F-terminated wurtzite ZnO(101̄0) with 11.9 F/nm², ligand transfer F* + BCl3 → Cl* + BFCl2, which hands Cl to a top Zn atom (originally bonded to 4 F and 1 O), lateral cell area of 1.34 nm²; r2SCAN+rVV10 (remark: this method missed its lab check on barriers; a higher saddle may lie on the way; a more strongly bound state lies off this path; no saddle was found; the surface is metastable, as it has a lower form); overall barrier (largest rise from any state to a later one, desorption included): 0.43 eV
non-crystalline SiO₂ with 4.1 F atoms per square nanometre, ligand transfer F* + Al(C2H5)3 → C2H5* + AlF(C2H5)2, which hands C2H5 to a top Si atom (originally bonded to 3 O and 1 F), lateral cell area of 1.45 nm²; rev-vdW-DF2//r2SCAN+rVV10 (remark: r2SCAN+rVV10 missed its lab check on barriers; a higher saddle may lie on the way; a more strongly bound state lies off this path; one patch of a glass that a learned potential made; the surface is metastable, as it has a lower form); overall barrier (largest rise from any state to a later one, desorption included): 0.86 eV
hydroxylated α-Al₂O₃(0001) surface (15.3 bridging OH nm⁻²), reaction O-H* + Mn(iPr-amd)2 → O-Mn(iPr-amd)* + HiPr-amd (first ligand exchange; iPr-amd = N,N'-diisopropylacetamidinato), 1.37 nm² slab cell; RPBE//r2SCAN+rVV10 (remark: r2SCAN+rVV10 missed its lab check on barriers); overall barrier (largest rise from any state to a later one, desorption included): 2.49 eV
B out-diffusion at the Rh(110) surface, 1.6 B atoms/nm², from the lowest-energy site at a depth of 2.15–4.3 Å to the lowest-energy site within 2.15 Å below the surface; r2SCAN+rVV10 on rescaled rev-vdW-DF2 geometries (remark: not checked against measurements); overall barrier (without zero-point energy): 1.88 eV